Calculated properties

ζ-diiron nitride was studied in DFT (r2SCAN), where its E$_{form}$ equals 0.0 eV per atom. As measured, it has a formation enthalpy of -3.8 kJ/mol, or -0.0131 eV/atom (orthorhombic, 298 K).

LiSnBi (space group F-43m) was studied in DFT (r2SCAN), where its E$_{form}$ equals -0.2 eV per atom.

thallium carbonate (space group #8) was studied in DFT (r2SCAN), where its E$_{form}$ equals -1.2 eV per atom. In the lab, Tl2CO3 (C2/m) shows a formation enthalpy of -700 kJ/mol (298 K).

alpha-ferrous sulfate was studied in DFT (r2SCAN), where its E$_{form}$ equals -1.5 eV per atom. In the lab, it shows a formation enthalpy of -928.85 kJ/mol, or -1.6045 eV/atom (298 K).

Fe$_{3}$MnBaO$_{7}$ (space group #4) was studied in r2SCAN+U, where its E$_{form}$ equals -2.0 eV per atom.

Within DFT (r2SCAN), IrLiSi (space group #43) is found to have an E$_{form}$ of -0.6 eV per atom.

iron(II) perrhenate (space group #12) was studied in r2SCAN+U+rVV10, where its E$_{form}$ equals -1.8 eV per atom.

gadolinium antimonide (space group #225) was studied in DFT (r2SCAN), where its E$_{form}$ equals -1.4 eV per atom. Experiment gives GdSb (Fm-3m) a formation enthalpy of -262 kJ/mol (300 K).

Within hybrid DFT (HSE06), calcium tantalum oxynitride (space group #1) is found to have an E$_{form}$ of -2.5 eV per atom.

Li(NH3)Br (space group P21/m) was studied in r2SCAN+rVV10, where its E$_{form}$ equals -0.8 eV per atom.

TaPbSrTlO$_{6}$ (space group #4) was studied in DFT (r2SCAN), where its E$_{form}$ equals -2.2 eV per atom.

ScHgCsTe$_{3}$ (space group #63) was studied in DFT (r2SCAN), where its E$_{form}$ equals -1.1 eV per atom.

Within DFT (PBE), MnPbCs$_{4}$Se$_{4}$ (space group #23) is found to have an E$_{form}$ of -0.9 eV per atom.

KCoF4 (space group Cmc21) was studied in r2SCAN+U, where its E$_{form}$ equals -2.5 eV per atom.

TaHfCsO$_{5}$ (space group #12) was studied in DFT (PBEsol), where its E$_{form}$ equals -3.0 eV per atom.

Within r2SCAN+U, RuMn$_{2}$Ca$_{4}$O$_{9}$ (space group #146) is found to have an E$_{form}$ of -2.5 eV per atom.

Within DFT (r2SCAN), SnZn$_{4}$Rh$_{6}$Na (space group #139) is found to have an E$_{form}$ of -0.4 eV per atom.

SmAg5Sb2 (space group P4/nmm) was studied in DFT (r2SCAN), where its E$_{form}$ equals -0.4 eV per atom.

Ti$_{2}$Rh$_{3}$MnTe$_{3}$ (space group #44) was studied in DFT (r2SCAN), where its E$_{form}$ equals -0.7 eV per atom.

ordered NaGa$_{0.5}$Al$_{0.5}$Te$_{2}$ (space group #121) was studied in DFT (r2SCAN), where its E$_{form}$ equals -0.8 eV per atom.

BaTcP (space group P4/nmm) was studied in DFT (r2SCAN), where its E$_{form}$ equals -0.8 eV per atom.

Within DFT (r2SCAN), Ga$_{2}$Ir$_{3}$OsMn$_{2}$ (space group #115) is found to have an E$_{form}$ of -0.4 eV per atom.

Within DFT (PBE), W$_{4}$ZrC$_{5}$ (space group #194) is found to have an E$_{form}$ of -0.2 eV per atom.

RbZnAuS2 (space group Cmme) was studied in r2SCAN+rVV10, where its E$_{form}$ equals -0.9 eV per atom.

Within DFT (r2SCAN), Ta$_{2}$LaO$_{6}$ (space group #51) is found to have an E$_{form}$ of -3.3 eV per atom.

La$_{4}$B$_{7}$C$_{9}$ (space group #44) was studied in DFT (PBE), where its E$_{form}$ equals -0.4 eV per atom.

TlAuS2 (space group P4/mbm) was studied in DFT (r2SCAN), where its E$_{form}$ equals -0.3 eV per atom.

Within r2SCAN+D4, NH$_{4}$Se$_{3}$F (space group #2) is found to have an E$_{form}$ of -0.6 eV per atom.

Within DFT (r2SCAN), Pb$_{5}$Au$_{2}$Tb (space group #129) is found to have an E$_{form}$ of -0.3 eV per atom.

As$_{2}$SeS$_{2}$ (space group #15) was studied in rev-vdW-DF2, where its E$_{form}$ equals -0.1 eV per atom.

Within r2SCAN+rVV10, Cs3Tl2Cl5 (space group P-1) is found to have an E$_{form}$ of -1.9 eV per atom.

Within r2SCAN+U, Ni$_{3}$Hg$_{2}$F$_{12}$ (space group #148) is found to have an E$_{form}$ of -1.8 eV per atom.